{"compound": "Ti5GeSi2", "space_group": "#40", "method": "PBEsol", "DOS within ~0.4 eV of E_F [states/eV per atom]": 0.708}
{"compound": "Sr2Pd3AgBi4", "space_group": "#115", "method": "r2SCAN+D3(BJ)-ATM+SOC", "DOS within ~0.4 eV of E_F [states/eV per atom]": 0.421}
{"compound": "BaCu2Al3", "space_group": "Cmcm", "system": "Zn substituting for Cu, 1 in 8", "method": "AM05", "DOS within ~0.4 eV of E_F [states/eV per atom]": 0.280}
{"compound": "CaLa2YIn8", "space_group": "#160", "method": "r2SCAN", "DOS within ~0.4 eV of E_F [states/eV per atom]": 0.550, "E_mix (ref. CaY3In8 and CaLa3In8, both R3m) [meV/atom]": 8.385}
{"compound": "Sc5Co", "space_group": "P-1", "method": "PBEsol", "DOS within ~0.4 eV of E_F [states/eV per atom]": 1.250}
{"compound": "TiNbSi2As2", "space_group": "#99", "system": "neutral Si vacancy (VSi), 24-atom supercell", "method": "rev-vdW-DF2", "DOS within ~0.4 eV of E_F [states/eV per atom]": 0.386}
{"compound": "HfTa2NbC4", "space_group": "R3m", "system": "Pb substituting for Hf, 1 in 4", "method": "r2SCAN+rVV10", "DOS within ~0.4 eV of E_F [states/eV per atom]": 0.308}
{"compound": "La3ZnN", "space_group": "#167", "method": "HSEsol", "DOS within ~0.4 eV of E_F [states/eV per atom]": 0.426}
{"compound": "ZrTiCSe", "space_group": "#187", "method": "BLYP", "DOS within ~0.4 eV of E_F [states/eV per atom]": 0.312}
{"compound": "Hf5Se9Te", "space_group": "#156", "system": "Br on the Se site (BrSe) (site 1 of 9), site fraction 1/27", "method": "HSE06+D3(BJ)", "DOS within ~0.4 eV of E_F [states/eV per atom]": 0.180}
{"compound": "ScIrSn", "space_group": "#129", "system": "Zr on the Sc site (ZrSc), site fraction 1/8", "method": "HSE06", "remark": "doubtful: the average over energy may be far from the value at the Fermi level itself, and can even change the other way", "DOS within ~0.4 eV of E_F [states/eV per atom]": 0.258}
{"compound": "Mg4Bi3", "space_group": "#220", "system": "neutral Bi self-interstitial (Bi_{i}), 28-atom supercell", "method": "r2SCAN+SOC", "DOS within ~0.4 eV of E_F [states/eV per atom]": 0.274}